{"formula": "La2Cu3Ga4Al", "sg": "P-4m2", "case": "neutral Cu vacancy defect (v_Cu) (4-fold site), supercell size: 30 atoms, reference: pure elements", "xc": "r2SCAN+SOC", "formation energy [eV]": 1.16}
{"formula": "CuSnSb2", "sg": "I-42d", "xc": "DFT-LDA", "remark": "doubtful: it includes the strain energy of another functional's geometry", "formation energy per atom [eV per atom]": 0.12}
{"formula": "ordered LaRh2Ge1.5Si0.5", "sg": "P-4m2", "case": "neutral La vacancy defect (v_La), 30-site supercell", "xc": "SOGGA", "DOS near EF (about ±0.4 eV) [states/eV per atom]": 0.590}
{"formula": "HfZr2TiSi4O16", "sg": "P-4m2", "xc": "DFT-LDA", "remark": "doubtful: it includes the strain energy of another functional's geometry", "alloy formation enthalpy from the I-4m2 parent compounds ZrTiSi2O8 and HfZrSi2O8 [meV per atom]": 3.955}
{"formula": "AsP", "case": "sheet", "xc": "DFT (PBEsol)", "calculated largest energy gap near the Fermi level [eV]": 1.619, "calculated HOMO-LUMO energy gap ΔEHL [eV]": 1.619}
{"formula": "RuIr2Co(1 0 0) surface", "sg": "I4/mmm", "case": "3.7 Å thick film", "xc": "MACE-MPA-0 (machine-learned potential)", "specific surface energy [J/m²]": 2.58}
{"formula": "HfTiSnS6", "sg": "Cm", "case": "sheet, 1 layer", "xc": "r2SCAN+D3(BJ)", "orientationally averaged effective hole mass (harmonic average) [m_e]": 0.394}
{"formula": "LaCoNiGa5", "sg": "Imm2", "xc": "r2SCAN meta-GGA", "V/N [Å3/atom]": 16.8}
{"formula": "ZnSnCSe", "sg": "I2_12_12_1", "xc": "r2SCAN meta-GGA", "formation energy per atom [eV per atom]": 0.19}
{"formula": "Au4Cu4Ge", "sg": "I4/mmm", "xc": "r2SCAN meta-GGA", "lattice constant a [angstrom]": 8.436, "length of lattice vector c [angstrom]": 3.788, "crystallographic density Dx [g cm⁻³]": 13.73, "mean nearest-neighbour distance [angstrom]": 2.633, "minimum interatomic distance [angstrom]": 2.513}
{"formula": "BaAgSbSe3(0 1 0) surface", "sg": "P2_1/m", "case": "4.2 Å thick film", "xc": "DFT (PBEsol)", "mean nearest-neighbour distance [angstrom]": 2.658, "film thickness (nucleus to nucleus) [angstrom]": 2.692, "minimum interatomic distance [angstrom]": 2.549}
{"formula": "PdF5", "sg": "C2/c", "case": "neutral F interstitial, 36-atom cell, Pd-rich", "xc": "PET-OMAD-S (machine-learned potential)", "remark": "doubtful: it includes the strain energy of another functional's geometry", "formation energy [eV]": 1.90}
{"formula": "YPdBC", "sg": "P4/nmm", "case": "neutral Pd-on-Y antisite (Pd_Y), 32-site supercell", "xc": "DFT (PBEsol)", "DOS near EF (about ±0.4 eV) [states/eV per atom]": 0.245}
{"formula": "ReSeTe", "sg": "P-1", "case": "sheet, 2-layer", "xc": "HSEsol", "calculated lowest direct bandgap [eV]": 1.742}
{"formula": "Sc2BiSe", "sg": "R-3m", "case": "Ta dopant on a Sc site (Ta_Sc), 1-in-14 replacement", "xc": "vdW-DF2", "DOS near EF (about ±0.4 eV) [states/eV per atom]": 0.500}
{"formula": "WSnS4", "sg": "Cm", "case": "Ta substituting for W, 1 in 6", "xc": "DFT-LDA", "DOS near EF (about ±0.4 eV) [states/eV per atom]": 0.430}
{"formula": "Ba4PtAg2", "sg": "C2/m", "xc": "DFT (PBEsol)", "V/N [Å3/atom]": 37.4}
{"formula": "ZrTa2N4", "sg": "Cmcm", "xc": "HSE06 hybrid DFT", "formation energy per atom [eV per atom]": -1.32}
{"formula": "Cu12AlSn3", "sg": "P-6m2", "xc": "MGGAC", "calculated band gap [eV]": 0.00}
{"formula": "cubic CdO2", "case": "neutral Li at an interstitial site (Li_i), cadmium-rich, 24 atoms/cell", "xc": "PET-OMat-S+D3(BJ) (machine-learned potential)", "formation energy [eV]": -0.88}
{"formula": "Ge2SeO3", "sg": "P21", "xc": "DFT (PBEsol)", "electron effective mass [m_e]": 0.38}
{"formula": "Ca3Sn", "sg": "P63/m", "xc": "PET-OMat-S (machine-learned potential)", "remark": "without LO-TO splitting", "ω_max(Γ) [cm^-1]": 199}
{"formula": "V4Au2CN(10-10) surface", "sg": "P-3m1", "case": "12.6 Å thick film", "xc": "DFT (PBEsol)", "specific surface energy [J/m²]": 2.74}
{"formula": "Hf2Co3Si4(0 0 1) surface", "sg": "P2_1/c", "case": "7.2 Å thick film", "xc": "r2SCAN meta-GGA", "specific surface energy [J/m²]": 2.38}